Simulation summary

Calculations on Li2NbOsO6 (R3, no. 146) ((0001) biaxial strain, ε = -1.2%) with SevenNet-0 (machine-learned potential) yield an energy relative to the unstrained cell of 1.595 meV/atom and a mean in-plane stress, positive in tension of -2.009 GPa.
Calculations on LiTaO3 (Cmcm, no. 63) ((100) biaxial strain, ε = -1%) with PET-OMAD-S (machine-learned potential) yield an energy relative to the unstrained cell of 1.638 meV/atom and a mean in-plane stress, positive in tension of -1.925 GPa.